monoclinic HfO2, calcium-tin pair (Ca_Hf–Sn_Hf), charge -1, spin 1/2, about C1 symmetry, nucleus: Hf with 7 O at 1.98 to 2.32 Å, 2.09 Å from the atom with the most spin | DD-PBE0 on HSE06 geometries (remark: this charge is never the stable one; the isotropic part lacks core polarization) | isotropic component of the ¹⁷⁷Hf hyperfine tensor -23.4 MHz | axial part (A∥ − A_iso)/2 of the ¹⁷⁷Hf hyperfine tensor 0.93 MHz